First-principles data

formula	symmetry	case	theory	remark	isotropic ²⁷Al hyperfine coupling a [MHz]	axial ²⁷Al hyperfine coupling b (A∥ = a + 2b) [MHz]
wurtzite aluminum nitride	P63mc	yttrium-for-aluminum substitution neighboring a hydrogen interstitial, charge 0, spin 1/2, about Cs symmetry, nucleus: Al with 4 N at 1.85 to 1.93 Å and 1 H at 2.00 Å, 2.0 Å from the atom with the most spin, mean of 2 alike	DD-PBE0 on HSE06 geometries	this charge is never the stable one; the isotropic part lacks core polarization	-9.48	0.84
α-aluminum oxide	R-3c	lanthanum-for-aluminum substitution neighboring a magnesium-for-aluminum substitution, charge 0, spin 1/2, about C1 symmetry, nucleus: Al with 6 O at 1.79 to 2.00 Å, 1.97 Å from the atom with the most spin	DD-PBE0 on HSE06 geometries	the isotropic part lacks core polarization	-15.5	0.55